Simulation summary

With r2SCAN+rVV10, we obtain for the ligand transfer F* + GeCl4 → Cl* + GeFCl3, which hands Cl to a top Hf atom (originally bonded to 5 F and 3 O) on fluorinated ($\bar{1}$11) surface of monoclinic HfO$_2$ with 18.3 F atoms per nm² (lateral cell area of 1.31 nm²) (remark: the starting site has a lower form; the surface is metastable, as it has a lower form) a zero-point energy contribution to the activation energy from the adsorbed state of 0.01 eV, a ZPVE correction to the saddle-point energy relative to isolated reactants of 0.02 eV and a ZPE correction to E$_{ads}$ before reaction of 0.01 eV. Calculations on the reaction Ru(dmbd)(CO)3 → Ru(dmbd)(CO)2* + CO* (dissociative adsorption; dmbd = 2,3-dimethylbutadiene) on pristine Ta(110) surface (1.23 nm² slab cell) with r2SCAN+rVV10 yield a ZPE contribution to the surface reaction barrier E$_a$, referenced to the adsorbed reactant of 0.00 eV, a ΔE$_{ZPE}$ of the TS with respect to the separated reactants of -0.03 eV, a ZPE(adsorbed state before reaction) − ZPE(separated reactants) of -0.03 eV and a ZPE correction to the reaction energy, separated reactants → product of -0.03 eV. Calculations on the reaction Ru(dmbd)(CO)3 → C9H9O3Ru* + H* (dissociative adsorption; dmbd = 2,3-dimethylbutadiene) on 0.25 ML O(hcp)/Ru(0001) in the (2×2) phase (1.01 nm² slab cell) with r2SCAN+rVV10 yield a ZPE contribution to the surface reaction barrier E$_a$, referenced to the adsorbed reactant of -0.19 eV, a ΔE$_{ZPE}$ of the TS with respect to the separated reactants of -0.18 eV, a ZPE(adsorbed state before reaction) − ZPE(separated reactants) of 0.01 eV and a ZPE correction to the reaction energy, separated reactants → product of -0.13 eV. With r2SCAN+rVV10, we obtain for the reaction OH* + aniline → NHPh* + H2O (surface group's replacement) on hydroxylated wurtzite ZnO(0001), with 5.6 bridging OH per nm² (1.08 nm² cell) (remark: a more strongly bound state lies off this path; the polar slab has an unscreened field) a ZPE contribution to the surface reaction barrier E$_a$, referenced to the adsorbed reactant of -0.09 eV and a ZPE(adsorbed state before reaction) − ZPE(separated reactants) of 0.06 eV. Calculations on the etch step (*O)3SiF + HF(g) + iPrOH(g) → (*O)2SiF2 + *OH + CH3(CH(CH3)(OH))(g) (HF breaking the Si-O back bond, with iPrOH as the proton's relay) on amorphous SiO$_2$ slab terminated with OH at an areal density of 4.1 nm⁻² (reacting Si: initial d(Si-F) = 1.58 Å, d(Si-O) = 1.60, 1.61, 1.63 Å, 1.61 Å bond broken, 1.45 nm² supercell) with r2SCAN+rVV10 (remark: one patch of a glass that a learned potential made; one site of one small amorphous model; the reference surface relaxed to a lower form; the surface is metastable, as it has a lower form) yield a zero-point contribution to the activation barrier measured from the adsorbed reactant of 0.02 eV, a ΔE$_{ZPE}$ of the transition state vs. separated reactants of 0.15 eV, a zero-point correction ΔE$_{ZPE}$ to the adsorption energy of the co-adsorbed reactant pair of 0.13 eV and a ZPVE term in ΔE$_r$ (sep. reactants → sep. products) of 0.08 eV. Calculations on the reaction SiHCl3(g) → SiHCl2* + Cl* (dissociative adsorption) at the two atoms of one dimer (bare Si and bare Si) on H-terminated Si(001)-(2×1) except at the reaction site (2.36 nm² slab cell) with r2SCAN+rVV10 yield a ZPE contribution to the surface reaction barrier E$_a$, referenced to the adsorbed reactant of -0.01 eV, a ΔE$_{ZPE}$ of the TS with respect to the separated reactants of 0.00 eV, a ZPE(adsorbed state before reaction) − ZPE(separated reactants) of 0.01 eV and a ZPE correction to the reaction energy, separated reactants → product of 0.03 eV. Calculations on the reaction O-H* + O-AlMe2* → (O)2AlMe* + CH4 (later ligand exchange; following O-H* + AlMe3 → O-AlMe2* + CH4; the grafted Al is bonded to one O and one OH of the surface) on hydroxylated α-Al2O3(0001), with 15.3 bridging OH per nm² (1.37 nm² cell) with r2SCAN+rVV10 yield a ΔE$_{ZPE}$ of activation of -0.13 eV and a zero-point vibrational contribution to the energy of reaction to the separated products of -0.06 eV. Calculations on the reaction N-AlMe(OiPr)* + H → N-AlMe* + iPrOH (ligand's removal by a hydrogen atom; following N-H* + AlMe2(OiPr) → N-AlMe(OiPr)* + CH4; the grafted Al is bonded to one N and one NH2 of the surface) on AlN(10-10), with one NH2 on each top Al and one H on each top N (0.93 nm² cell) with r2SCAN+rVV10 yield a ZPE contribution to the surface reaction barrier E$_a$, referenced to the adsorbed reactant of 0.02 eV, a ΔE$_{ZPE}$ of the TS with respect to the separated reactants of 0.11 eV, a ZPE(adsorbed state before reaction) − ZPE(separated reactants) of 0.09 eV and a change in the reaction energy on including ZPE, for separated reactants going to separated products of 0.27 eV. With r2SCAN+rVV10, we obtain for the etch step *Ti + *OH + HCl(g) → *Ti-Cl + H2O(g) (HCl turning OH into H2O; once the site has reacted with 1 HCl) on adsorbate-free anatase TiO$_2$(101) (lateral cell area of 1.16 nm²) a zero-point energy contribution to the activation energy from the adsorbed state of -0.03 eV, a ZPVE correction to the saddle-point energy relative to isolated reactants of 0.01 eV, a ZPE correction to E$_{ads}$ before reaction of 0.04 eV and a zero-point correction to ΔE$_r$, non-interacting reactants to non-interacting products of 0.06 eV. With r2SCAN+rVV10, we obtain for the ligand transfer F* + Al(CH3)3 → CH3* + AlF(CH3)2, which hands CH3 to the added Al atom (originally bonded to 5 F) on defective α-AlF$_3$(01$\bar{1}$2) surface with one AlF$_3$ added as an ad-unit (lateral cell area of 1.92 nm²) a zero-point energy contribution to the activation energy from the adsorbed state of -0.08 eV, a ZPVE correction to the saddle-point energy relative to isolated reactants of 0.06 eV, a ZPE correction to E$_{ads}$ before reaction of 0.13 eV and a zero-point correction to ΔE$_r$, non-interacting reactants to non-interacting products of 0.01 eV. Calculations on the etch step ClF3(g) → ClF2 (near the surface, with no covalent bond to it) + F (on 1 S), where the ClF2 is held as an anion (ClF3 breaking its Cl-F bond) on monolayer MoS2 (lateral cell area of 1.40 nm²) with r2SCAN+rVV10 yield a zero-point energy contribution to the activation energy from the adsorbed state of -0.03 eV, a ZPVE correction to the saddle-point energy relative to isolated reactants of -0.03 eV, a ZPE correction to E$_{ads}$ before reaction of 0.01 eV and a ZPE correction to the reaction energy (separated reactants → product) of 0.00 eV. Calculations on the etch step Br2(g) → Br (on 1 O and 2 Sr) + Br (on 2 Sr) (Br2 breaking its Br-Br bond) on SrTiO$_3$(001) (tetragonal phase, SrO termination, no adsorbates) (lateral cell area of 1.21 nm²) with r2SCAN+rVV10 yield a ZPE correction to the activation energy (from the start of the reaction path) of 0.00 eV, a ZPVE correction to the saddle-point energy relative to isolated reactants of 0.01 eV and a ZPE correction to the reaction energy (separated reactants → product) of 0.02 eV. Calculations on the reaction B2H6(g) → BH3* + BH3(g) (dissociative adsorption) at the two atoms of one dimer (bare Ge and bare Ge) on H-terminated Si(001)-(2×1) except at the reaction site (2.36 nm² slab cell) with r2SCAN+rVV10 (remark: the saddle covers only part of the step) yield a ZPE contribution to the surface reaction barrier E$_a$, referenced to the adsorbed reactant of -0.08 eV and a ΔE$_{ZPE}$ of the TS with respect to the separated reactants of -0.06 eV. Calculations on the etch step *MoO2 + *Cl → MoO2Cl(g) (the Mo is an adatom, and takes Cl from the terrace) on Mo(110) with 3.6 Cl per nm² on its terrace (1.12 nm² cell) with r2SCAN+rVV10 yield a ZPE correction to E$_a$ of -0.01 eV. Calculations on the etch step NF3(g) → F (on 3 W) + NF2 (on 1 W) (NF3 breaking its N-F bond) on bare WC(0001), ending in W (lateral cell area of 0.88 nm²) with r2SCAN+rVV10 yield a zero-point energy contribution to the activation energy from the adsorbed state of -0.05 eV, a ZPVE correction to the saddle-point energy relative to isolated reactants of -0.03 eV, a ZPE correction to E$_{ads}$ before reaction of 0.01 eV and a ZPE correction to the reaction energy (separated reactants → product) of -0.02 eV. With r2SCAN+rVV10, we obtain for the etch step (*N)2(*NH)SiF + HF(g) + H2O(g) → (*N)2SiF2···*NH2 + H2O(g) (HF adding across the Si-N back bond (to *NH), with H2O as the proton's relay) on (0001) face of beta-Si$_3$N$_4$ bearing 6.0 fluorine atoms and 6.0 NH groups per square nanometer (periodic slab with a lateral area of 1.50 nm²) a zero-point contribution to the activation barrier measured from the adsorbed reactant of 0.01 eV, a ΔE$_{ZPE}$ of the transition state vs. separated reactants of 0.18 eV, a zero-point correction ΔE$_{ZPE}$ to the adsorption energy of the co-adsorbed reactant pair of 0.17 eV and a ZPVE term in ΔE$_r$ (sep. reactants → sep. products) of 0.16 eV. With r2SCAN+rVV10, we obtain for the reaction GeH3C4H9(g) → GeH2C4H9* + H* (dissociative adsorption) at two bonded surface atoms (bare Ge and bare Ge) on otherwise H-terminated Ge(110) (1.36 nm² slab cell) a ZPE contribution to the surface reaction barrier E$_a$, referenced to the adsorbed reactant of -0.05 eV, a ΔE$_{ZPE}$ of the TS with respect to the separated reactants of -0.06 eV, a ZPE(adsorbed state before reaction) − ZPE(separated reactants) of -0.01 eV and a ZPE correction to the reaction energy, separated reactants → product of 0.02 eV. With r2SCAN+rVV10, we obtain for the reaction SiHCl3(g) → SiHCl2* + Cl* (dissociative adsorption; SiHCl2 goes to the C atom and Cl to the Si atom) at two bonded surface atoms (bare Si and bare C) on otherwise H-covered (11$\bar{2}$0) surface of 4H-SiC (1.07 nm² slab cell) a ZPE contribution to the surface reaction barrier E$_a$, referenced to the adsorbed reactant of 0.00 eV, a ΔE$_{ZPE}$ of the TS with respect to the separated reactants of 0.02 eV, a ZPE(adsorbed state before reaction) − ZPE(separated reactants) of 0.02 eV and a ZPE correction to the reaction energy, separated reactants → product of 0.08 eV. With r2SCAN+rVV10, we obtain for the reaction SiH3CH3(g) → SiH2CH3* + H* (dissociative adsorption; SiH2CH3 goes to the As atom and H to the Si atom) at the two atoms of one dimer (bare Si and bare As) on clean (001) surface of silicon with 2×1 periodicity (2.36 nm² slab cell) a ZPE contribution to the surface reaction barrier E$_a$, referenced to the adsorbed reactant of -0.02 eV, a ΔE$_{ZPE}$ of the TS with respect to the separated reactants of 0.01 eV, a ZPE(adsorbed state before reaction) − ZPE(separated reactants) of 0.03 eV and a ZPE correction to the reaction energy, separated reactants → product of 0.05 eV. Calculations on the reaction Ni(CO)4 → Ni(CO)3* + CO* (dissociative adsorption) on pristine Ir(111) surface (1.02 nm² slab cell) with r2SCAN+rVV10 yield a ZPE contribution to the surface reaction barrier E$_a$, referenced to the adsorbed reactant of 0.01 eV, a ΔE$_{ZPE}$ of the TS with respect to the separated reactants of 0.02 eV, a ZPE(adsorbed state before reaction) − ZPE(separated reactants) of 0.01 eV and a ZPE correction to the reaction energy, separated reactants → product of 0.02 eV. Calculations on the reaction Mg (adatom) + In (top layer) → Mg (top layer) + In (adatom) (an adatom's exchange into the top layer) on clean (11$\bar{2}$0)-oriented InN surface (1.40 nm² slab cell) with r2SCAN+rVV10 yield a ΔE$_{ZPE}$ of activation of -0.02 eV and a ZPE contribution to the reaction energy ΔE of 0.01 eV. Calculations on the ligand transfer F* + Hhfac → hfac* + HF, which hands hfac to a top Hf atom (originally bonded to 6 F) on HfF$_4$($\bar{1}$11) surface (lateral cell area of 1.78 nm²) with r2SCAN+rVV10 yield a zero-point energy contribution to the activation energy from the adsorbed state of -0.10 eV, a ZPVE correction to the saddle-point energy relative to isolated reactants of -0.08 eV, a ZPE correction to E$_{ads}$ before reaction of 0.02 eV and a zero-point correction to ΔE$_r$, non-interacting reactants to non-interacting products of -0.09 eV. Calculations on the reaction CH3* → CH2* + H* (decomposition of an adsorbed fragment; the group's H moves to a surface N atom that is three or more bonds from its site, and its C atom bonds to a surface Ga atom that is two bonds from its site) at two bonded surface atoms (Ga-CH3 and N-H) on GaN (10$\bar{1}$0) surface, otherwise clean (1.32 nm² slab cell) with r2SCAN+rVV10 yield a ΔE$_{ZPE}$ of activation of -0.14 eV and a ZPE contribution to the reaction energy ΔE of 0.02 eV. With r2SCAN+rVV10, we obtain for the ligand transfer O* + NbCl5 → O-NbCl4* + Cl*, which hands Cl to a top Zr atom (originally bonded to 6 O) on clean m-ZrO$_2$($\bar{1}$11) (lateral cell area of 1.33 nm²) a zero-point energy contribution to the activation energy from the adsorbed state of 0.00 eV, a ZPVE correction to the saddle-point energy relative to isolated reactants of 0.03 eV, a ZPE correction to E$_{ads}$ before reaction of 0.03 eV and a ZPE correction to the reaction energy (separated reactants → product) of 0.04 eV. Calculations on the reaction Sn (second layer) + Si (top layer) → Sn (top layer) + Si (second layer) (direct exchange between the top two layers; the two bonded atoms swap places directly, with no adatom or vacancy to help) on biaxially strained (+1.5%) clean Si(001)-(2×1) (2.44 nm² slab cell) with r2SCAN+rVV10 (remark: a bare dimer is flat rather than buckled in some state; on this stretched face a flat dimer may be lower) yield a ΔE$_{ZPE}$ of activation of -0.03 eV and a ZPE contribution to the reaction energy ΔE of 0.00 eV. With r2SCAN+rVV10, we obtain for the reaction S (adatom) + Si (top layer) → S (top layer) + Si (adatom) (an adatom's exchange into the top layer) on biaxially strained (−1.5%) clean Si(001)-(2×1) (2.29 nm² slab cell) (remark: a bare dimer is flat rather than buckled in some state) a ΔE$_{ZPE}$ of activation of -0.04 eV and a ZPE contribution to the reaction energy ΔE of -0.04 eV.